DFT results

r2SCAN+rVV10 run on Rb3Ac3NpS8 [R-3m] finished: mean Bader basin volume (Rb) = 29.0 Å³, mean Bader basin volume (Ac) = 25.5 Å³, mean Bader basin volume (Np) = 19.6 Å³, mean Bader basin volume (S) = 36.6 Å³
r²SCAN run on MgRuSb [Pnma] finished: mean Bader basin volume (Mg) = 6.5 Å³, mean Bader basin volume (Ru) = 23.3 Å³, mean Bader basin volume (Sb) = 27.5 Å³
r²SCAN run on La3Ag2 [I4/mmm] finished: mean Bader basin volume (La) = 29.0 Å³, mean Bader basin volume (Ag) = 31.5 Å³
r²SCAN run on Ti2TaNb3 [P-1] finished: mean Bader basin volume (Ti) = 12.5 Å³, mean Bader basin volume (Ta) = 22.1 Å³, mean Bader basin volume (Nb) = 19.7 Å³